We ran DFT-PBEsol on HfWC2 in P4/mmm (on the lattice of HfTaC2) and found that its lowest optical-branch frequency at the BZ center (negative for an imaginary mode) is 130.4 cm^-1.